Computed values

GeAs4S8 (F-43m) by r2SCAN+rVV10 => volume 22.2 Å³ per atom
Ir16Hf15MgLa8 (P-4m2) by r2SCAN => shear modulus 27 GPa, Young's modulus 75 GPa